Calculated properties

Task: estimate the r2SCAN result for LaPd2Sb [R-3m, No. 166].
Answer: V/N 22.4 A^3/atom

Q: What does r2SCAN give for ScPd3Ga [Cmcm, No. 63]?
A: The V/N is 15.7 A^3/atom.

Q: What does r2SCAN give for HfTi2Fe4As4 [Pm]?
A: The V/N is 15.6 A^3/atom.

Q: What does r2SCAN give for Ti4Mo3Ir [Pmmm, No. 47]?
A: The V/N is 15.4 A^3/atom.